Relaxed structures from a DFT study of interstitial Ar in HfZrO4 (P21)

They can include metastable forms and reference structures, such as a clean host or a free molecule. Learned potentials proposed many of the starting structures, and made any amorphous part.

A periodic cell (ArHf16O64Zr16, charge +2), relaxed in r2SCAN with forces of up to 0.51 eV/Å left:
97
Lattice="-0.0046 0 10.5321 10.0993 0 5.2652 -0.0023 10.1551 5.266" pbc="T T T"
O 2.154 0.668 1.932
Zr 1.238 2.513 2.457
O 3.006 3.22 3.334
O 0.139 1.302 3.847
O 5.207 1.21 3.865
O 0.208 6.376 3.895
O 0.249 3.831 4.026
O 2.777 0.81 4.515
O 7.864 0.73 4.562
O 2.964 5.733 4.564
Hf 3.858 2.483 5.115
Hf 1.061 0.164 5.382
Hf 1.206 5.068 5.476
O 7.277 3.243 6.021
O 2.198 3.276 5.958
O 2.191 8.322 5.963
O 4.826 1.206 6.457
O 9.896 1.266 6.486
O 4.862 6.317 6.539
O 4.89 3.761 6.699
O 7.2 0.661 7.183
O 2.105 0.785 7.179
O 2.167 5.764 7.203
O 7.231 5.788 7.245
Zr 1.168 2.543 7.718
Zr 1.19 7.629 7.73
Zr 6.236 7.628 7.748
Zr 6.219 2.476 7.765
Zr 3.877 5.024 8.078
Zr 8.922 5.053 8.077
Zr 3.863 10.107 8.077
O 2.877 3.208 8.599
O 7.938 3.253 8.604
O 2.916 8.231 8.643
O 7.989 8.281 8.599
O 5.188 1.196 9.093
O 0.172 1.269 9.149
O 0.18 6.325 9.096
O 0.144 3.77 9.25
O 5.257 6.303 9.194
O 5.268 8.848 9.324
O 5.245 3.745 9.357
O 0.225 8.89 9.366
O 2.831 0.677 9.807
O 7.868 0.743 9.821
O 2.88 5.631 9.886
O 7.931 5.759 9.88
Hf 3.854 2.466 10.344
Hf 8.913 2.578 10.33
Hf 3.94 7.496 10.353
Hf 8.901 7.592 10.412
Hf 1.045 4.998 10.468
Hf 1.165 0.016 10.728
Hf 6.23 5.009 10.711
Hf 6.194 10.114 10.714
O 2.161 3.201 11.189
O 7.261 3.244 11.242
O 2.539 8.923 11.224
O 2.083 7.522 11.303
O 7.252 8.312 11.253
O 4.842 1.208 11.707
O 9.818 1.326 11.748
O 4.812 6.269 11.845
O 9.904 6.345 11.751
O 9.922 3.834 11.887
O 4.924 3.726 11.975
O 4.935 8.823 11.955
O 9.913 8.88 11.954
O 7.162 0.602 12.443
O 7.147 5.735 12.495
Ar 2.042 5.413 12.728
Zr 6.28 2.409 12.991
Zr 6.252 7.626 13.03
Zr 0.978 7.789 13.149
Zr 8.868 5.054 13.282
Zr 3.788 10.089 13.271
Zr 8.898 10.15 13.329
Zr 8.875 0.043 13.359
Zr 4.309 4.937 13.531
O 7.961 3.171 13.845
O 2.816 8.242 13.855
O 7.962 8.292 13.901
O 5.411 6.326 14.549
O 5.182 8.828 14.588
O 0.128 8.941 14.65
O 5.4 3.72 14.675
O 7.998 5.726 15.154
Hf 8.897 2.5 15.642
Hf 8.938 7.594 15.644
Hf 3.874 7.569 15.67
Hf 6.189 10.1 15.923
Hf 6.313 5.061 16.09
O 7.247 8.298 16.489
O 9.948 6.343 17.044
O 9.938 3.813 17.151
O 4.855 8.845 17.2
O 9.939 8.96 17.181

A periodic cell (ArHf16O64Zr16, charge -1, atomic moments summing to 0.8 μB), relaxed in r2SCAN with forces of up to 0.32 eV/Å left:
97
Lattice="-0.0046 0 10.5321 10.0993 0 5.2652 -0.0023 10.1551 5.266" pbc="T T T"
O 2.136 0.697 1.948
Zr 1.185 2.576 2.462
Zr 3.868 0.002 2.742
O 2.929 3.224 3.292
O 5.186 1.279 3.676
O 0.199 1.286 3.853
O 0.219 6.386 3.854
O 0.203 3.834 4.048
O 2.874 0.696 4.678
O 2.952 5.633 4.657
Hf 3.928 2.602 4.986
Hf 1.177 5.116 5.411
O 2.125 3.359 5.939
O 2.187 8.354 5.904
O 7.313 3.364 5.989
O 5.297 1.487 6.09
O 9.905 1.305 6.448
O 0.014 1.33 6.487
O 4.894 6.357 6.519
O 4.84 3.824 6.662
O 7.272 0.649 7.192
Ar 3.173 1.599 7.238
O 2.158 5.837 7.179
O 7.241 5.817 7.191
Zr 6.256 2.473 7.697
Zr 1.193 7.65 7.715
Zr 6.27 7.658 7.724
Zr 1.003 2.814 7.789
Zr 8.947 5.098 8.042
Zr 8.958 0.014 8.054
Zr 3.874 5.121 8.07
O 2.941 8.312 8.547
O 7.979 3.217 8.578
O 7.949 8.382 8.617
O 2.714 3.491 8.726
O 5.233 1.181 9.073
O 0.219 1.366 9.106
O 0.201 6.386 9.12
O 5.279 6.357 9.144
O 5.23 3.783 9.286
O 0.116 3.911 9.34
O 0.22 8.906 9.295
O 5.273 8.901 9.292
O 7.949 0.727 9.84
O 2.93 5.819 9.844
O 7.925 5.811 9.819
O 2.787 0.823 9.861
Hf 8.954 2.528 10.322
Hf 3.865 2.556 10.343
Hf 3.915 7.624 10.337
Hf 8.95 7.623 10.342
Hf 6.307 10.122 10.623
Hf 1.148 0.036 10.695
Hf 6.246 0.002 10.676
Hf 1.233 5.118 10.699
Hf 6.223 5.069 10.665
Hf 1.197 10.011 10.72
O 2.08 8.051 11.004
O 2.187 3.257 11.228
O 7.244 3.262 11.166
O 7.275 8.321 11.228
O 4.877 1.285 11.649
O 4.859 6.371 11.732
O 9.895 6.396 11.743
O 4.861 3.836 11.906
O 9.819 3.9 11.9
O 4.867 8.941 11.914
O 9.93 8.916 11.916
O 7.28 0.725 12.408
O 7.173 5.77 12.426
O 2.113 5.674 12.469
O 1.859 9.707 12.729
Zr 6.248 2.561 12.945
Zr 1.208 7.669 12.921
Zr 6.235 7.631 12.978
Zr 8.999 0.037 13.298
Zr 3.875 5.151 13.33
Zr 8.863 5.182 13.34
Zr 3.766 9.704 13.656
O 7.958 3.26 13.837
O 3.094 7.724 13.782
O 7.99 8.288 13.842
O 5.31 6.293 14.43
O 5.303 3.807 14.559
O 5.382 8.748 14.629
O 0.173 8.924 14.601
O 7.941 0.787 15.056
O 7.91 5.814 15.104
Hf 8.91 2.588 15.634
Hf 8.917 7.624 15.613
Hf 3.887 7.53 15.673
Hf 6.229 5.084 15.988
O 7.224 8.326 16.483
O 9.915 6.364 16.995
O 9.756 8.885 17.089
O 9.936 3.832 17.183
O 4.885 8.914 17.192

A periodic cell (ArHf16O64Zr16, charge -4), relaxed in r2SCAN with forces of up to 0.45 eV/Å left:
97
Lattice="-0.0046 0 10.5321 10.0993 0 5.2652 -0.0023 10.1551 5.266" pbc="T T T"
O 2.187 0.822 1.953
Zr 1.194 2.669 2.501
Zr 3.916 0.14 2.855
O 2.964 3.272 3.368
O 5.254 1.347 3.914
O 0.128 1.378 3.859
O 0.171 6.43 3.882
O 0.27 3.884 4.016
O 2.851 5.739 4.547
O 7.913 0.681 4.642
O 2.784 0.953 4.582
Hf 3.932 2.617 5.087
Hf 1.151 5.099 5.548
O 7.201 3.399 5.957
O 2.167 8.623 6.009
O 2.273 3.46 6.116
O 4.99 6.436 6.428
O 4.837 1.266 6.508
O 9.93 1.396 6.531
O 4.838 3.845 6.606
O 2.466 6.376 6.909
O 7.31 0.951 7.142
O 7.202 5.794 7.188
Ar 2.021 0.906 7.289
Zr 1.067 7.775 7.646
Zr 6.154 2.599 7.738
Zr 0.683 3.077 7.809
Zr 6.236 7.588 7.848
Zr 3.431 4.82 7.909
Zr 8.891 0.163 8.111
Zr 8.897 5.136 8.107
O 7.864 3.34 8.618
O 8.001 8.383 8.577
O 2.677 3.109 8.654
O 2.668 8.627 8.848
O 5.174 6.342 9.123
O 5.31 1.232 9.163
O 0.147 1.421 9.225
O 5.074 3.779 9.238
O 0.216 6.491 9.152
O 0.136 8.96 9.214
O 5.194 8.878 9.55
O 0.002 3.987 9.606
O 2.855 5.644 9.73
O 2.851 0.728 9.807
O 7.843 5.9 9.818
O 7.889 0.766 9.888
Hf 3.777 2.519 10.339
Hf 8.919 2.563 10.325
Hf 3.801 7.437 10.337
Hf 8.975 7.725 10.305
Hf 1.617 9.585 10.426
Hf 6.145 5.024 10.595
Hf 1.156 0.184 10.715
Hf 1.126 5.275 10.747
Hf 6.227 0.026 10.798
Hf 6.257 10.075 10.845
O 1.744 7.467 10.958
O 7.065 3.127 11.092
O 2.147 3.312 11.236
O 7.33 8.246 11.217
O 3.302 9.113 11.515
O 9.565 4.048 11.558
O 4.836 6.414 11.736
O 9.967 6.512 11.714
O 4.801 1.294 11.765
O 9.665 1.542 11.947
O 4.775 3.846 11.868
O 9.843 9.038 11.882
O 0.049 9.078 11.868
O 7.081 5.405 12.373
O 5.61 9.008 12.549
O 7.122 0.718 12.558
O 2.056 5.648 12.578
Zr 6.26 2.644 12.955
Zr 1.154 7.594 13.012
Zr 6.632 7.262 13.121
Zr 8.925 0.154 13.344
Zr 3.878 5.129 13.324
Zr 9.02 5.187 13.277
Zr 4.127 9.844 13.459
O 7.996 3.161 13.859
O 2.855 8.183 13.925
O 7.89 8.585 14.005
O 5.169 6.402 14.39
O 5.294 3.886 14.551
O 0.247 9.019 14.551
O 7.734 6.103 14.975
O 4.989 8.91 15.065
Hf 8.921 7.737 15.628
Hf 8.849 2.584 15.737
Hf 3.679 7.487 15.821
Hf 6.207 5.188 15.958
O 7.306 8.443 16.593
O 9.701 6.426 17.079
O 9.87 3.889 17.283
O 4.876 8.898 17.531

A periodic cell (ArHf16O64Zr16, charge +4), relaxed in r2SCAN with forces of up to 0.46 eV/Å left:
97
Lattice="-0.0046 0 10.5321 10.0993 0 5.2652 -0.0023 10.1551 5.266" pbc="T T T"
O 2.177 0.802 1.814
Zr 1.199 2.57 2.428
Zr 3.824 0.037 2.767
O 2.858 3.32 3.384
O 0.165 1.101 3.625
O 5.136 1.308 3.923
O 0.155 6.318 3.892
O 0.201 3.703 4.085
O 2.77 0.815 4.506
O 2.849 5.867 4.553
Hf 3.763 2.572 5.142
Hf 6.171 0.054 5.439
Hf 1.257 5.095 5.382
O 7.201 3.329 6.039
O 2.271 8.454 5.98
O 2.067 3.283 6.068
O 9.844 1.199 6.373
O 4.791 1.319 6.504
O 4.856 6.407 6.491
O 4.791 3.857 6.696
O 2.217 0.539 7.086
O 7.183 0.822 7.137
O 2.209 5.867 7.111
O 7.167 5.783 7.261
Zr 6.149 2.598 7.736
Zr 1.193 7.581 7.748
Zr 6.264 7.67 7.745
Zr 1.507 2.237 7.905
O 0.217 3.928 8.053
Zr 8.893 5.06 8.079
Zr 3.829 5.16 8.066
O 2.845 8.408 8.618
O 7.844 3.217 8.743
O 2.973 3.347 8.668
O 7.94 8.44 8.651
O 0.118 1.285 9.122
O 5.162 6.446 9.139
O 5.227 1.295 9.185
O 0.201 6.366 9.235
O 0.163 8.846 9.291
O 5.245 8.947 9.31
O 5.29 3.878 9.397
O 0.126 3.822 9.528
O 2.695 0.98 9.626
O 7.938 0.327 9.658
O 2.827 5.895 9.818
O 7.775 5.979 9.787
Hf 8.96 2.035 10.001
Hf 3.826 7.711 10.332
Hf 3.918 2.61 10.414
Hf 8.934 7.607 10.361
Hf 6.052 5.327 10.621
Hf 1.183 10.078 10.606
Hf 1.193 0.019 10.698
Hf 6.147 0.015 10.681
Hf 1.213 5.201 10.798
O 2.13 8.299 11.216
O 2.293 3.424 11.298
O 7.378 8.564 11.344
O 7.177 1.92 11.396
Ar 8.543 4.027 11.354
O 9.968 1.338 11.648
O 4.75 6.437 11.741
O 4.762 1.297 11.804
O 9.901 6.247 11.752
O 10.007 8.784 11.862
O 4.867 8.93 11.894
O 5.095 3.877 11.956
O 7.222 0.826 12.405
O 7.104 5.867 12.406
O 2.148 5.84 12.513
Zr 1.186 7.648 13.038
Zr 6.174 7.636 13.003
Zr 8.792 9.906 13.083
Zr 6.118 2.588 13.241
Zr 3.864 5.103 13.331
Zr 3.925 10.139 13.334
Zr 8.735 5.363 13.554
O 8.012 8.022 13.808
O 7.825 3.418 13.93
O 2.906 8.371 13.896
O 5.217 6.357 14.399
O 0.205 8.901 14.573
O 5.263 8.909 14.58
O 5.152 3.842 14.678
O 7.756 0.851 14.951
O 7.852 5.883 15.268
Hf 8.785 2.49 15.682
Hf 3.88 7.646 15.654
Hf 8.931 7.692 15.706
Hf 6.152 5.113 16.039
O 7.248 8.426 16.554
O 9.867 6.385 17.078
O 9.902 3.8 17.195
O 4.889 8.937 17.186
O 9.922 8.931 17.202
Zr 9.016 10.145 18.624

A periodic cell (ArHf16O64Zr16, charge +2), relaxed in r2SCAN with forces of up to 0.48 eV/Å left:
97
Lattice="-0.0046 0 10.5321 10.0993 0 5.2652 -0.0023 10.1551 5.266" pbc="T T T"
O 2.191 0.701 1.927
Zr 1.162 2.531 2.45
O 2.88 3.192 3.317
O 0.175 1.265 3.838
O 0.135 6.322 3.84
O 5.298 1.243 3.91
O 0.153 3.802 3.974
O 2.8 5.809 4.547
O 8.018 0.604 4.604
O 2.884 0.712 4.565
Hf 3.883 2.472 5.081
Hf 1.138 5.072 5.371
Ar 7.137 2.884 5.775
O 2.239 3.282 5.911
O 2.157 8.274 6.007
O 9.961 1.225 6.426
O 4.856 1.268 6.529
O 4.684 6.392 6.514
O 4.943 3.818 6.715
O 2.195 0.684 7.142
O 7.109 5.693 7.114
O 7.161 0.669 7.237
O 2.068 5.68 7.215
Zr 1.275 2.526 7.599
Zr 1.158 7.557 7.773
Zr 6.212 7.59 7.764
Zr 8.907 0.013 8.028
Zr 6.065 2.433 8.018
Zr 8.846 5.085 8.033
Zr 3.796 5.04 8.098
Zr 3.883 10.132 8.08
O 7.869 3.222 8.519
O 2.978 3.111 8.575
O 2.881 8.296 8.607
O 7.932 8.275 8.6
O 0.354 1.183 9.065
O 5.19 6.291 9.133
O 5.166 1.18 9.239
O 0.378 3.804 9.152
O 5.248 8.844 9.349
O 0.239 8.897 9.315
O 5.186 3.757 9.435
O 7.855 0.781 9.823
O 2.765 5.818 9.809
O 7.85 5.793 9.794
O 2.871 0.631 9.878
Hf 8.919 2.51 10.321
Hf 3.795 2.472 10.445
Hf 3.864 7.591 10.371
Hf 8.912 7.597 10.356
Hf 1.091 5.109 10.682
Hf 6.185 5.074 10.725
Hf 1.196 10.143 10.684
Hf 6.253 10.081 10.738
O 2.116 3.268 11.194
O 7.269 3.296 11.246
O 2.186 8.32 11.239
O 7.238 8.293 11.264
O 9.922 1.256 11.693
O 4.814 6.314 11.739
O 9.878 6.307 11.695
O 4.869 1.258 11.786
O 9.933 3.759 11.82
O 4.844 3.773 11.964
O 9.906 8.835 11.957
O 4.877 8.852 11.957
O 2.07 5.739 12.434
O 7.197 0.688 12.462
O 7.19 5.75 12.488
Zr 6.242 2.509 12.978
Zr 1.143 7.601 13.008
Zr 6.273 7.596 13.064
Zr 8.941 4.963 13.17
Zr 3.786 5.046 13.284
Zr 3.841 10.096 13.325
O 8.117 2.963 13.807
O 2.837 8.315 13.878
O 7.933 8.447 13.902
O 5.072 6.34 14.373
O 10.082 6.325 14.399
O 5.215 3.795 14.62
O 0.179 8.844 14.601
O 5.24 8.839 14.615
O 7.825 4.971 15.003
O 7.473 6.405 15.138
Hf 9.349 2.414 15.398
Hf 3.806 7.645 15.609
Hf 8.977 7.764 15.659
Hf 5.917 5.231 15.944
Hf 1.207 10.04 15.999
Hf 6.222 10.105 16.009
O 7.279 8.412 16.574
O 9.813 6.362 16.981
O 9.816 3.778 17.058
O 4.864 8.87 17.213
O 9.939 8.901 17.203
Zr 8.881 10.129 18.586

A periodic cell (ArHf32O128Zr32, charge +2), relaxed in r2SCAN with forces of up to 0.11 eV/Å left:
193
Lattice="10.1016 -10.1551 -0.0009 -10.1016 -10.1551 0.0009 -10.097 0 -10.5312" pbc="T T T"
Hf -9.154 -15.035 -10.516
Hf -13.966 -15.224 -10.366
Hf -13.909 -10.236 -10.363
Hf -3.889 -10.164 -10.366
Hf -8.937 -10.073 -10.376
Hf -13.931 -5.053 -10.383
Hf -8.916 -5.052 -10.366
Hf -18.991 -10.177 -10.349
Ar -8.028 -17.39 -10.084
O -12.969 -6.901 -9.864
O -12.968 -11.991 -9.823
O -2.836 -11.942 -9.821
O -7.94 -11.816 -9.835
O -2.841 -6.871 -9.832
O -7.886 -6.849 -9.832
O -7.882 -1.795 -9.834
O -5.154 -13.982 -9.362
O -15.28 -8.929 -9.379
O -10.263 -13.838 -9.317
O -5.243 -8.877 -9.34
O -0.184 -8.858 -9.274
O -10.301 -8.814 -9.315
O -10.288 -3.777 -9.336
O -5.227 -3.807 -9.332
O -5.273 -16.551 -9.246
O -10.243 -16.477 -9.163
O -10.355 -11.316 -9.152
O -15.319 -11.439 -9.109
O -5.258 -11.439 -9.113
O -0.164 -11.404 -9.142
O -10.28 -6.306 -9.141
O -5.217 -6.338 -9.135
O -8.051 -15.252 -8.689
O -7.964 -19.627 -8.572
O -12.97 -14.527 -8.605
O -2.87 -14.55 -8.621
O -7.549 -13.886 -8.603
O -12.994 -9.459 -8.605
O -2.906 -9.454 -8.612
O -7.96 -9.403 -8.6
O -7.935 -4.353 -8.609
Zr -3.876 -12.695 -8.081
Zr -13.942 -7.632 -8.08
Zr -8.915 -7.57 -8.064
Zr -3.857 -7.6 -8.065
Zr -8.914 -2.521 -8.059
Zr -13.965 -12.691 -8.034
Zr -9.019 -12.463 -8.018
Zr -9.044 -17.845 -7.812
Zr -6.162 -15.305 -7.72
Zr -11.278 -15.211 -7.733
Zr -16.337 -10.162 -7.736
Zr -1.23 -10.186 -7.746
Zr -11.301 -10.073 -7.703
Zr -6.246 -10.117 -7.735
Zr -11.267 -5.056 -7.734
Zr -6.23 -5.065 -7.745
O -7.188 -17.196 -7.255
O -12.258 -11.961 -7.186
O -2.157 -12.001 -7.197
O -12.247 -6.925 -7.207
O -7.196 -6.883 -7.184
O -2.107 -6.921 -7.209
O -7.2 -1.832 -7.181
O -7.281 -11.861 -7.131
O -4.854 -13.957 -6.671
O -9.881 -13.93 -6.704
O -14.973 -8.891 -6.686
O -4.869 -8.872 -6.679
O -9.91 -3.795 -6.671
O -4.866 -3.798 -6.661
O 0.136 -8.93 -6.589
O -9.913 -8.848 -6.65
O -4.85 -16.504 -6.507
O -4.869 -11.424 -6.482
O 0.194 -11.422 -6.464
O -9.901 -6.323 -6.463
O -4.82 -6.329 -6.487
O -9.916 -16.501 -6.424
O -14.955 -11.419 -6.447
O -9.951 -11.361 -6.439
O -7.229 -14.541 -6.005
O -2.197 -14.497 -5.966
O -7.252 -9.366 -5.955
O -2.223 -9.404 -5.984
O 2.836 -9.43 -5.956
O -7.241 -4.327 -5.959
O -2.186 -4.32 -5.98
O -12.313 -9.384 -5.946
Hf -6.236 -12.696 -5.466
Hf -6.202 -7.594 -5.451
Hf -6.222 -17.801 -5.438
Hf -11.296 -12.677 -5.422
Hf -1.175 -12.694 -5.439
Hf -11.27 -7.592 -5.43
Hf -1.197 -7.622 -5.398
Hf -6.218 -2.529 -5.431
Hf -8.908 -15.205 -5.087
Hf -3.884 -15.219 -5.106
Hf -13.976 -10.159 -5.079
Hf -3.887 -10.163 -5.12
Hf 1.178 -10.175 -5.061
Hf -8.911 -10.129 -5.092
Hf -8.923 -5.056 -5.105
Hf -3.892 -5.026 -5.114
O -2.842 -17.002 -4.563
O -2.853 -11.955 -4.573
O 2.204 -11.957 -4.555
O -7.901 -11.946 -4.564
O 2.202 -6.883 -4.601
O -2.842 -6.824 -4.609
O -2.861 -1.805 -4.556
O -7.88 -6.855 -4.549
O -5.258 -13.952 -4.076
O -0.197 -13.953 -4.079
O -10.278 -8.855 -4.05
O -5.229 -8.875 -4.081
O -0.182 -8.87 -4.051
O 4.859 -8.885 -4.07
O -5.253 -3.79 -4.06
O -0.193 -3.787 -4.078
O -5.231 -16.497 -3.888
O -0.173 -16.489 -3.873
O -10.285 -11.401 -3.855
O -5.236 -11.427 -3.886
O -0.19 -11.413 -3.863
O -5.23 -6.32 -3.911
O -0.169 -6.329 -3.867
O 4.873 -11.421 -3.837
O -7.94 -14.522 -3.359
O -2.917 -14.513 -3.352
O -2.848 -9.419 -3.403
O -2.88 -19.594 -3.337
O 2.145 -14.525 -3.322
O 2.16 -9.459 -3.328
O -7.942 -9.44 -3.339
O -2.895 -4.366 -3.347
Zr -3.787 -7.577 -2.914
Zr -3.874 -17.763 -2.807
Zr -8.923 -12.673 -2.805
Zr -3.886 -12.675 -2.815
Zr 1.193 -12.648 -2.816
Zr -8.895 -7.597 -2.839
Zr 1.202 -7.588 -2.801
Zr -3.88 -2.534 -2.763
Zr -6.222 -15.218 -2.475
Zr -1.232 -15.226 -2.526
Zr -6.246 -10.19 -2.502
Zr -11.27 -10.125 -2.453
Zr -1.169 -10.111 -2.472
Zr -6.24 -5.071 -2.494
Zr -1.163 -5.053 -2.484
Zr 3.869 -10.158 -2.438
O -2.096 -6.931 -1.968
O -2.147 -17.07 -1.929
O -7.201 -12 -1.936
O 2.884 -12.001 -1.894
O -2.19 -11.943 -1.92
O -7.108 -6.961 -1.902
O 2.913 -6.894 -1.94
O -2.164 -1.802 -1.917
O 0.104 -13.88 -1.457
O -4.709 -8.943 -1.483
O -4.851 -13.962 -1.406
O 5.246 -8.892 -1.406
O -9.872 -8.846 -1.367
O 0.19 -8.84 -1.405
O -4.933 -3.823 -1.403
O 0.185 -3.782 -1.411
O -4.686 -6.336 -1.331
O -4.837 -16.495 -1.212
O 0.199 -16.449 -1.23
O -9.894 -11.399 -1.199
O -4.859 -11.435 -1.206
O 0.194 -11.377 -1.214
O 5.215 -11.446 -1.159
O 0.217 -6.312 -1.207
O -2.168 -14.493 -0.691
O 2.758 -14.523 -0.67
O -7.144 -9.463 -0.708
O -2.156 -9.438 -0.681
O 2.848 -9.369 -0.707
O 7.915 -9.409 -0.68
O -2.195 -4.309 -0.725
O 2.862 -4.329 -0.711
Hf -5.799 -7.736 -0.376
Hf -1.201 -17.779 -0.162
Hf -6.213 -12.702 -0.168
Hf -1.205 -12.612 -0.204
Hf -1.153 -7.588 -0.182
Hf 3.885 -7.599 -0.174
Hf -1.164 -2.513 -0.175
Hf 3.806 -12.717 -0.101

A periodic cell (ArHf32O128Zr32, charge +2), relaxed in r2SCAN with forces of up to 0.17 eV/Å left:
193
Lattice="10.1016 -10.1551 -0.0009 -10.1016 -10.1551 0.0009 -10.097 0 -10.5312" pbc="T T T"
Hf -8.955 -15.229 -10.391
Hf -19.016 -10.156 -10.358
Hf -13.978 -10.16 -10.372
Hf -8.937 -10.179 -10.37
Hf -13.986 -5.071 -10.357
Hf -8.943 -5.034 -10.396
Hf -13.984 -15.214 -10.347
Hf -3.864 -10.193 -10.304
O -2.845 -6.856 -9.863
O -7.89 -6.828 -9.869
O -7.895 -17.005 -9.844
O -12.958 -11.963 -9.843
O -7.896 -11.961 -9.828
O -2.836 -11.962 -9.787
O -12.916 -6.852 -9.806
O -7.907 -1.811 -9.825
O -10.309 -13.959 -9.351
O -0.178 -8.858 -9.366
O -5.233 -13.97 -9.325
O -15.327 -8.867 -9.318
O -10.274 -8.889 -9.343
O -5.228 -8.888 -9.301
O -10.299 -3.798 -9.343
O -5.264 -3.798 -9.329
O -10.287 -16.489 -9.157
O -10.259 -6.355 -9.214
O -5.218 -16.507 -9.12
O -15.338 -11.412 -9.136
O -10.285 -11.431 -9.132
O -5.203 -11.439 -9.077
O -0.172 -11.409 -9.118
O -5.227 -6.338 -9.11
O -7.88 -9.426 -8.661
O -7.93 -19.594 -8.604
O -13.001 -14.52 -8.624
O -7.97 -14.525 -8.625
O -2.882 -14.534 -8.561
O -13.007 -9.483 -8.615
O -2.867 -9.405 -8.617
O -7.973 -4.387 -8.602
Zr -8.815 -7.605 -8.177
Zr -8.919 -17.743 -8.084
Zr -13.977 -12.684 -8.067
Zr -8.935 -12.685 -8.068
Zr -13.941 -7.632 -8.091
Zr -3.858 -7.586 -8.056
Zr -8.915 -2.529 -8.055
Zr -3.8 -12.684 -7.996
Zr -11.24 -5.147 -7.866
Zr -6.289 -15.242 -7.774
Zr -11.285 -15.216 -7.739
Zr -11.301 -10.175 -7.749
Zr -16.316 -10.136 -7.732
Zr -6.198 -10.131 -7.722
Zr -1.156 -10.079 -7.743
Zr -6.233 -5.063 -7.734
O -7.199 -17.084 -7.189
O -12.258 -12.001 -7.207
O -7.245 -11.939 -7.181
O -2.139 -11.823 -7.17
O -12.081 -7.158 -7.248
O -7.135 -6.96 -7.23
O -2.144 -6.893 -7.198
O -7.196 -1.819 -7.2
O -9.934 -13.954 -6.676
O -5.005 -13.929 -6.692
O -9.737 -8.944 -6.723
O -4.837 -8.863 -6.656
O 0.215 -8.843 -6.665
O -10.079 -3.787 -6.664
O -4.886 -3.795 -6.669
O -14.911 -8.872 -6.633
O -9.715 -6.322 -6.626
O -9.896 -16.477 -6.477
O -14.947 -11.413 -6.462
O -9.906 -11.434 -6.462
O 0.271 -11.367 -6.48
O -4.849 -6.322 -6.452
O -4.864 -16.48 -6.438
O -4.834 -11.414 -6.444
O -2.24 -15.293 -6.021
O -7.283 -14.478 -5.966
O -2.171 -9.37 -5.953
O 2.897 -9.408 -5.953
O -7.299 -4.304 -5.991
O -2.212 -4.329 -5.973
O -2.592 -13.87 -5.921
O -12.188 -9.509 -5.94
O -7.193 -9.455 -5.935
Hf -10.844 -7.714 -5.653
Hf -6.276 -12.621 -5.468
Hf -6.239 -17.787 -5.424
Hf -11.276 -12.693 -5.44
Hf -1.092 -12.496 -5.401
Hf -6.216 -7.608 -5.432
Hf -1.171 -7.583 -5.429
Hf -6.227 -2.522 -5.443
Hf -8.945 -15.217 -5.095
Hf -4.166 -15.042 -5.119
Hf -13.944 -10.191 -5.076
Hf -8.865 -10.222 -5.08
Hf -3.857 -10.111 -5.084
Hf 1.204 -10.102 -5.091
Hf -3.885 -5.057 -5.092
Hf -8.955 -5.024 -5.109
Ar -2.964 -17.402 -4.759
O 2.208 -11.939 -4.557
O -7.946 -6.88 -4.61
O 2.223 -6.859 -4.556
O -2.851 -6.842 -4.558
O -2.854 -1.817 -4.557
O -7.918 -11.975 -4.532
O -2.797 -11.832 -4.498
O -0.249 -13.913 -4.086
O -10.241 -8.907 -4.103
O -5.238 -8.852 -4.054
O -0.181 -8.852 -4.068
O -5.273 -3.791 -4.062
O -0.209 -3.796 -4.065
O -0.249 -16.504 -3.99
O -5.388 -13.866 -4.023
O 4.859 -8.853 -3.998
O -5.218 -11.384 -3.86
O -0.141 -11.366 -3.856
O 4.876 -11.412 -3.864
O -5.256 -6.326 -3.863
O -0.185 -6.33 -3.868
O -5.143 -16.457 -3.813
O -10.281 -11.43 -3.844
O -2.964 -14.572 -3.424
O 2.115 -14.54 -3.36
O -2.931 -19.646 -3.289
O -7.985 -14.555 -3.307
O -7.929 -9.44 -3.333
O -2.884 -9.382 -3.332
O 2.162 -9.435 -3.342
O -2.912 -4.363 -3.328
Zr -8.933 -12.692 -2.765
Zr -3.874 -12.661 -2.79
Zr 1.179 -12.683 -2.789
Zr -8.92 -7.6 -2.819
Zr -3.88 -7.577 -2.799
Zr 1.177 -7.59 -2.797
Zr -3.88 -2.532 -2.778
Zr -4.014 -17.869 -2.516
Zr -1.23 -15.196 -2.507
Zr -11.291 -10.159 -2.476
Zr 3.818 -10.197 -2.464
Zr -6.223 -10.132 -2.463
Zr -1.201 -10.123 -2.473
Zr -6.25 -5.058 -2.467
Zr -1.202 -5.065 -2.474
Zr -6.282 -15.227 -2.436
O -2.219 -17.064 -2.028
O -7.217 -11.975 -1.915
O -2.163 -11.981 -1.927
O 2.889 -12.01 -1.92
O -7.222 -6.911 -1.935
O -2.162 -6.893 -1.909
O 2.927 -6.945 -1.925
O -2.17 -1.823 -1.9
O -4.875 -13.978 -1.405
O 0.157 -13.96 -1.426
O -9.941 -8.877 -1.432
O -4.865 -8.875 -1.393
O 0.173 -8.88 -1.417
O -4.882 -3.813 -1.399
O 0.161 -3.799 -1.395
O 0.149 -16.487 -1.263
O 5.165 -8.96 -1.3
O -9.915 -11.413 -1.188
O -4.851 -11.427 -1.207
O 0.186 -11.425 -1.207
O 5.237 -11.443 -1.172
O -4.868 -6.334 -1.192
O 0.214 -6.336 -1.228
O 5.203 -6.378 -1.122
O -2.226 -14.49 -0.751
O 2.829 -14.488 -0.709
O -7.247 -9.409 -0.688
O -2.2 -9.414 -0.695
O 2.814 -9.424 -0.709
O 7.85 -9.371 -0.716
O -2.211 -4.325 -0.682
O 2.841 -4.318 -0.7
Hf -1.183 -17.767 -0.195
Hf -6.227 -12.679 -0.171
Hf -1.185 -12.694 -0.18
Hf -6.228 -7.612 -0.17
Hf -1.164 -7.622 -0.196
Hf -1.179 -2.523 -0.164
Hf 3.885 -12.711 -0.14
Hf 3.841 -7.65 -0.109
